DFT results

CaHAsO4·2H2O [Cc]; r²SCAN+rVV10 shifted to the HSE06 gap; long-wavelength refractive index 1.61; high-frequency relative permittivity 2.60; index of refraction at 589 nm 1.63; Δn(λ → ∞) 0.022; birefringence at 589 nm 0.023; Abbe number 64 [measured: refractive index 1.589 (pharmacolite, monoclinic, at 589 nm)]
NpB4H16 [P4_2/nmc, No. 137]; r²SCAN+rVV10 shifted to the HSE06 gap; long-wavelength refractive index 1.62; high-frequency relative permittivity 2.61; index of refraction at 589 nm 1.64; Δn(λ → ∞) 0.013; birefringence at 589 nm 0.014; Abbe number 45
BaFeTeO6 [P312]; r²SCAN+U shifted to the HSE06 gap; long-wavelength refractive index 2.15; high-frequency relative permittivity 4.64; index of refraction at 589 nm 2.08; Δn(λ → ∞) 0.361; birefringence at 589 nm 1.479; threshold energy for direct absorption of 1 per micrometer 1.60 eV
OsNaRbF6 [P312, No. 149]; r²SCAN shifted to the HSE06 gap; long-wavelength refractive index 1.44; high-frequency relative permittivity 2.08; index of refraction at 589 nm 1.46; Δn(λ → ∞) 0.014; birefringence at 589 nm 0.022; threshold energy for direct absorption of 1 per micrometer 2.35 eV
CrTlO4Br [C2/m, No. 12]; r²SCAN shifted to the HSE06 gap; long-wavelength refractive index 2.17; high-frequency relative permittivity 4.70; index of refraction at 589 nm 2.32; Δn(λ → ∞) 0.132; birefringence at 589 nm 0.127; threshold energy for direct absorption of 1 per micrometer 2.63 eV
PdCo2CsBr8 [R-3, No. 148]; r²SCAN+U+rVV10 shifted to the HSE06 gap; long-wavelength refractive index 2.34; high-frequency relative permittivity 5.49; index of refraction at 589 nm 2.44; Δn(λ → ∞) 0.147; birefringence at 589 nm 0.401; threshold energy for direct absorption of 1 per micrometer 1.18 eV
PmTl3Sb2S6 [C2/m, No. 12]; r²SCAN+rVV10 shifted to the HSE06 gap; long-wavelength refractive index 3.42; high-frequency relative permittivity 11.7; index of refraction at 589 nm 4.32; Δn(λ → ∞) 0.042; birefringence at 589 nm 0.127; threshold energy for direct absorption of 1 per micrometer 1.61 eV
NpH3 [Cmc21]; r²SCAN shifted to the HSE06 gap; long-wavelength refractive index 2.84; high-frequency relative permittivity 8.09; index of refraction at 589 nm 3.01; Δn(λ → ∞) 0.079; birefringence at 589 nm 0.083; threshold energy for direct absorption of 1 per micrometer 1.35 eV
Fr2TlGaF6 [Fm-3m]; r²SCAN shifted to the HSE06 gap; long-wavelength refractive index 1.66; high-frequency relative permittivity 2.75; index of refraction at 589 nm 1.68; Abbe number 48; threshold energy for direct absorption of 1 per micrometer 6.53 eV; theoretical onset–gap separation (E_onset − E_gap) 0.35 eV
WMnO3Cl2 [Cmcm, No. 63]; r²SCAN+U shifted to the HSE06 gap; long-wavelength refractive index 2.00; high-frequency relative permittivity 3.99; index of refraction at 589 nm 2.06; Δn(λ → ∞) 0.111; birefringence at 589 nm 0.129; Abbe number 21
RbSrUBr6 [P-31c]; r²SCAN+U shifted to the HSE06 gap; long-wavelength refractive index 1.69; high-frequency relative permittivity 2.86; index of refraction at 589 nm 1.73; Δn(λ → ∞) 0.019; birefringence at 589 nm 0.021; Abbe number 22
Bi2NdTl3S6 [C2/m, No. 12]; r²SCAN+rVV10 shifted to the HSE06 gap; long-wavelength refractive index 3.17; high-frequency relative permittivity 10.0; index of refraction at 589 nm 3.85; Δn(λ → ∞) 0.029; birefringence at 589 nm 0.042; threshold energy for direct absorption of 1 per micrometer 2.11 eV
Sc2Se3 [P-31c, No. 163]; r²SCAN shifted to the HSE06 gap; long-wavelength refractive index 2.79; high-frequency relative permittivity 7.77; index of refraction at 589 nm 3.31; Δn(λ → ∞) 0.032; birefringence at 589 nm 0.044; threshold energy for direct absorption of 1 per micrometer 2.18 eV
K3Cu3Ta2S8 [C2/c]; r²SCAN+rVV10 shifted to the HSE06 gap; long-wavelength refractive index 2.22; high-frequency relative permittivity 4.94; index of refraction at 589 nm 2.35; Δn(λ → ∞) 0.194; birefringence at 589 nm 0.234; Abbe number 12
GdAg2FeO4 [P-3m1]; r²SCAN+U shifted to the HSE06 gap; long-wavelength refractive index 2.32; high-frequency relative permittivity 5.40; index of refraction at 589 nm 2.51; Δn(λ → ∞) 0.135; birefringence at 589 nm 0.226; threshold energy for direct absorption of 1 per micrometer 2.43 eV
MnBiO3 [Pnma, No. 62]; r²SCAN+U shifted to the HSE06 gap; long-wavelength refractive index 2.67; high-frequency relative permittivity 7.11; index of refraction at 589 nm 3.02; Δn(λ → ∞) 0.111; birefringence at 589 nm 0.279; threshold energy for direct absorption of 1 per micrometer 2.17 eV
CoTlCl4 [P-1, No. 2]; r²SCAN+U+rVV10 shifted to the HSE06 gap; long-wavelength refractive index 2.09; high-frequency relative permittivity 4.36; index of refraction at 589 nm 2.36; Δn(λ → ∞) 0.169; birefringence at 589 nm 0.392; threshold energy for direct absorption of 1 per micrometer 1.86 eV
C11H9F3N4O2 [P-1, No. 2]; r²SCAN+rVV10 shifted to the HSE06 gap; long-wavelength refractive index 1.85; high-frequency relative permittivity 3.41; index of refraction at 589 nm 2.05; Δn(λ → ∞) 0.614; birefringence at 589 nm 1.004; threshold energy for direct absorption of 1 per micrometer 2.51 eV
NpLuBa2O6 [Fm-3m, No. 225]; r²SCAN shifted to the HSE06 gap; long-wavelength refractive index 1.99; high-frequency relative permittivity 3.98; index of refraction at 589 nm 2.03; Abbe number 34; threshold energy for direct absorption of 1 per micrometer 3.50 eV; theoretical onset–gap separation (E_onset − E_gap) 0.48 eV
In3BiK4O8 [R-3m, No. 166]; r²SCAN shifted to the HSE06 gap; long-wavelength refractive index 1.98; high-frequency relative permittivity 3.94; index of refraction at 589 nm 2.05; Δn(λ → ∞) 0.112; birefringence at 589 nm 0.126; Abbe number 19
FrAu3Se2 [P-3m1]; r²SCAN+rVV10 shifted to the HSE06 gap; long-wavelength refractive index 2.52; high-frequency relative permittivity 6.36; index of refraction at 589 nm 2.74; Δn(λ → ∞) 0.119; birefringence at 589 nm 0.180; Abbe number 7.8
RbPd2O3 [R-3m]; r²SCAN shifted to the HSE06 gap; long-wavelength refractive index 2.27; high-frequency relative permittivity 5.17; index of refraction at 589 nm 2.56; Δn(λ → ∞) 0.447; birefringence at 589 nm 0.686; threshold energy for direct absorption of 1 per micrometer 2.15 eV
ErGdO2Se [P3m1, No. 156]; r²SCAN shifted to the HSE06 gap; long-wavelength refractive index 2.25; high-frequency relative permittivity 5.08; index of refraction at 589 nm 2.33; Δn(λ → ∞) 0.040; birefringence at 589 nm 0.042; Abbe number 24
Au2O7Se2 [Pba2, No. 32]; r²SCAN+rVV10 shifted to the HSE06 gap; long-wavelength refractive index 2.20; high-frequency relative permittivity 4.84; index of refraction at 589 nm 2.29; Δn(λ → ∞) 0.242; birefringence at 589 nm 0.277; Abbe number 17